DFT results

Na2Ca4O10 (P21/c); r2SCAN meta-GGA; volumetric mass density: 3.05 g/cc; energy above the convex hull of competing phases: 37 meV/atom; cohesive energy: 4.33 eV/atom
TiWO10P2 (Pmn21); r2SCAN+U; volumetric mass density: 3.88 g/cc; energy above the convex hull of competing phases: 1 meV/atom
VNb2Ag2O7F3 (P21); r2SCAN meta-GGA; volumetric mass density: 5.58 g/cc; cohesive energy: 5.42 eV/atom
SnRhNa (P4/nmm); r2SCAN meta-GGA; volumetric mass density: 6.00 g/cc; energy above the convex hull of competing phases: -50 meV/atom; cohesive energy: 3.68 eV/atom; density of states at the Fermi level: 0.20 per eV per atom
Ta2CuO6 (P1); r2SCAN meta-GGA; volumetric mass density: 7.95 g/cc; energy above the convex hull of competing phases: 59 meV/atom; cohesive energy: 6.58 eV/atom
RuP4O11 (P-1); r2SCAN+rVV10; volumetric mass density: 3.35 g/cc; energy above the convex hull of competing phases: 75 meV/atom; cohesive energy: 5.23 eV/atom
AlFe5Zr3 (C2/m); r2SCAN meta-GGA; volumetric mass density: 7.04 g/cc; energy above the convex hull of competing phases: 21 meV/atom; cohesive energy: 5.14 eV/atom; density of states at the Fermi level: 0.64 per eV per atom
TaFeBa2O6 (P4/mmm); r2SCAN+U; volumetric mass density: 7.49 g/cc; energy above the convex hull of competing phases: 23 meV/atom
YAlN2 (I-42d); r2SCAN meta-GGA; volumetric mass density: 4.69 g/cc; energy above the convex hull of competing phases: 257 meV/atom; cohesive energy: 5.86 eV/atom
NiLu2Sb2 (I-42d); r2SCAN+rVV10; volumetric mass density: 9.36 g/cc; energy above the convex hull of competing phases: 34 meV/atom; cohesive energy: 4.97 eV/atom; density of states at the Fermi level: 0.15 per eV per atom
La2TeO6 (P2/c); r2SCAN meta-GGA; volumetric mass density: 6.31 g/cc; cohesive energy: 5.70 eV/atom
InAl3P4 (P-43m); r2SCAN meta-GGA; volumetric mass density: 3.05 g/cc; energy above the convex hull of competing phases: 12 meV/atom; cohesive energy: 3.98 eV/atom
Pa3Y3Ge2Si9 (Pmm2); r2SCAN meta-GGA; volumetric mass density: 6.79 g/cc; energy above the convex hull of competing phases: 26 meV/atom; cohesive energy: 5.38 eV/atom; density of states at the Fermi level: 0.70 per eV per atom
λ-LaBO3; r2SCAN meta-GGA; volumetric mass density: 5.30 g/cc; energy above the convex hull of competing phases: -69 meV/atom; cohesive energy: 7.07 eV/atom [measured: LaBO3 (high-temperature monoclinic, P21/m): density 5.12 g/cm³ (X-ray density)]
Dy2O4 (P-3m1); r2SCAN meta-GGA; volumetric mass density: 7.95 g/cc; energy above the convex hull of competing phases: 128 meV/atom
Au5Ta6C4 (P-3m1); r2SCAN meta-GGA; volumetric mass density: 16.11 g/cc; energy above the convex hull of competing phases: 19 meV/atom; cohesive energy: 6.81 eV/atom; density of states at the Fermi level: 0.34 per eV per atom